First-principles data

Crystal & Space group & System & Functional & Remark & ΔE_H* − ΔE_N* (RPBE) [eV] \\
\hline
Ti2Sn3 & Cmce & - & RPBE & +0.89 eV and +0.55 eV on other faces & 0.855 \\
Ti2Ge & I4/mcm & slab: large & RPBE & +1.66 eV on another face & 2.023 \\
Ta8Ru & I4/mmm & - & RPBE & +1.89 eV on another face & 1.322 \\